Computed values

orthorhombic ScCuBaTe2Se (Cmcm, no. 63) was studied in r2SCAN+rVV10, where its magnitude of the Cu quadrupole coupling constant equals 3.45 MHz, its highest nuclear quadrupole resonance frequency of copper equals 1.73 MHz, its Vzz at the Sc nucleus equals 0.51 ×10²¹ V/m², its scandium electric field gradient (EFG) asymmetry parameter equals 0.77, its magnitude of the Sc quadrupole coupling constant equals 2.74 MHz and its highest nuclear quadrupole resonance frequency of scandium equals 0.549 MHz. Y5Mg4Al4 (I4/m) was studied in r2SCAN, where its magnitude of the Al quadrupole coupling constant equals 3.97 MHz and its highest nuclear quadrupole resonance frequency of aluminum equals 1.13 MHz. rhombohedral indium chromium telluride (InCrTe2) (R-3m, no. 166) was studied in r2SCAN+rVV10, where its magnitude of the Cr quadrupole coupling constant equals 3.36 MHz, its highest nuclear quadrupole resonance frequency of chromium equals 1.68 MHz, its Vzz at the Te nucleus equals 5.81 ×10²¹ V/m² and its tellurium electric field gradient (EFG) asymmetry parameter equals 0.00. sodalite-type strontium sulfoaluminate (I-43m, no. 217) was studied in r2SCAN, where its magnitude of the Al quadrupole coupling constant equals 5.58 MHz, its highest nuclear quadrupole resonance frequency of aluminum equals 1.67 MHz and its Vzz at the S nucleus equals 0.00 ×10²¹ V/m². monoclinic calcium bismuth indium oxide (Ca2BiInO6) (P21/c, no. 14) was studied in r2SCAN, where its magnitude of the Bi quadrupole coupling constant equals 52.4 MHz, its highest nuclear quadrupole resonance frequency of bismuth equals 8.29 MHz, its Vzz at the In nucleus equals 2.78 ×10²¹ V/m², its indium electric field gradient (EFG) asymmetry parameter equals 0.81, its magnitude of the In quadrupole coupling constant equals 51.9 MHz and its highest nuclear quadrupole resonance frequency of indium equals 8.18 MHz. PMCA copper zinc tin sulfide was studied in r2SCAN, where its magnitude of the Zn quadrupole coupling constant equals 1.06 MHz, its highest nuclear quadrupole resonance frequency of zinc equals 0.318 MHz, its Vzz at the Sn nucleus equals 1.47 ×10²¹ V/m², its tin electric field gradient (EFG) asymmetry parameter equals 0.00, its Vzz at the S nucleus equals 10.9 ×10²¹ V/m² and its sulfur electric field gradient (EFG) asymmetry parameter equals 0.35. rhombohedral Li2PtGa2 intermetallic (R-3m, no. 166) was studied in r2SCAN, where its magnitude of the Ga quadrupole coupling constant equals 25.7 MHz and its highest nuclear quadrupole resonance frequency of gallium equals 12.8 MHz. Within r2SCAN, monoclinic Ni8BAs2 (C2/m, no. 12) is found to have a magnitude of the As quadrupole coupling constant of 26.7 MHz and a highest nuclear quadrupole resonance frequency of arsenic of 13.8 MHz.